- K2AgAuS2 [C2/m], (010) surface, 12.6 Å film: DFT (PBEsol) surface energy 0.19 J m⁻²
- hexagonal CaSb [P6_3/mmc, no. 194], (10-10)-oriented surface, 8.2 Å film: hybrid DFT (HSE06) E_vac − E_CBM 2.92 eV
- tetragonal MgPt2In [I4/mmm, no. 139], (1 0 0)-oriented surface, 6.2 Å film: hybrid DFT (HSE06) calculated energy band gap 0.00 eV
- orthorhombic Ti3Ru [Cmcm, no. 63]: HSE12s calculated energy band gap 0.00 eV
- Si2GeSn [Ama2], (100) surface, 8.0 Å film, hydrogen-capped: TPSS E_vac − E_VBM 4.61 eV
- monoclinic B5N3As2 [Cm, no. 8], Si-for-As substitution (Si_As) (site 1 of 2), 1 in 6: DFT (PBEsol) D(E) averaged from about 0.4 eV below to about 0.4 eV above E_F 0.037 states/eV per atom
- monoclinic Mg5MnS6 [C2/m, no. 12]: DFT (PBEsol) bulk modulus K 80 GPa
- 4H-Ag [P63/mmc]: r²SCAN+D3(BJ) D(E) averaged from about 0.4 eV below to about 0.4 eV above E_F 0.262 states/eV per atom
- PtSn2V2Se10 [Cm], sheet, 2 layers: r²SCAN+rVV10 (remark: not the ground state) mean nearest-neighbor separation 2.542 Å, height difference Δz between the highest and lowest atoms 9.166 Å, average spacing between adjacent layers 5.990 Å
- Pd2AuSn4 [R-3m], neutral Sn-on-Au antisite, 28-atom cell, from the pure elements: hybrid DFT (HSE06) (remark: doubtful: it includes the strain energy of another functional's geometry) defect formation energy 0.55 eV
- CaRhSiN [P4/nmm], (100) surface, 7.7 Å film: r²SCAN+D3(BJ) (remark: doubtful) D(E) averaged from about 0.2 eV below to about 0.2 eV above E_F 0.236 states/eV per atom
- hexagonal KHfBr3 [P6_3/mmc, no. 194]: DFT (r2SCAN) enthalpy of formation -1.50 eV per atom
- orthorhombic CsK2Au2 [Cmc2_1, no. 36]: DFT (PBEsol) (remark: without LO-TO splitting) highest-frequency Γ mode without LO–TO splitting 134 cm-1
- orthorhombic SrAl2Se4 [Cccm, no. 66], Sn-for-Al substitution (Sn_Al), 1 in 16: DFT (LDA) calculated maximum gap around the Fermi energy 1.321 eV, calculated HOMO-LUMO energy gap ΔE_HL 0.104 eV
- Cs2PbCl2Br2 [I4/mmm], (100) surface, 11.2 Å film: hybrid DFT (HSE06) E_vac − E_CBM 2.04 eV
- CdSn2O2Br2, N-for-O substitution (N_O) in a sheet, 10% N: HSE12s E_vac − E_VBM 6.30 eV
- Cs2Li3GaO4 [Ibam], Mn substituting for Li (site 2 of 2), 1 in 12: hybrid DFT (HSE06) (remark: doubtful) calculated maximum gap around the Fermi energy 2.433 eV
- rhombohedral BaNi2V2O8 [R-3, no. 148], S-for-O substitution (S_O) (site 2 of 2), 1 in 32: hybrid DFT (HSE06) cell length a 5.037 Å, length of lattice vector c 23.49 Å, average nearest-neighbor distance at the doped site 2.166 Å, volume change per atom 3.272 %
- Ag2Au7Cu [Pm]: hybrid DFT (HSE06) D(E) averaged from about 0.4 eV below to about 0.4 eV above E_F 0.213 states/eV per atom
- rhombohedral Mg2CoWO6 [R3, no. 146]: DFT (PBEsol) maximum atom-resolved spin moment 2.448 μ_B
- tetragonal VGe2 [I4/mmm, no. 139], (1 0 0)-oriented surface, 6.5 Å film: HSEsol D(E) averaged from about 0.2 eV below to about 0.2 eV above E_F 0.429 states/eV per atom
- rhombohedral Na3VO3S [R3c, no. 161]: DFT (r2SCAN) cell length a 8.504 Å, length of lattice vector c 12.12 Å
- cubic Cr23C6 [Fm-3m, no. 225]: DFT (LDA) (remark: doubtful: it includes the strain energy of another functional's geometry) enthalpy of formation -0.12 eV per atom; vs measured: formation enthalpy -87.2 kcal/mol (298 K)
- GaN, thin film exposing the (110) face, about 8 Å thick, with Sc for the outermost Ga: HSEsol spectral absorptance of the suspended film at a wavelength of 589 nm 0.384 %, spectral absorptance of the suspended film at a wavelength of 193 nm 17.41 %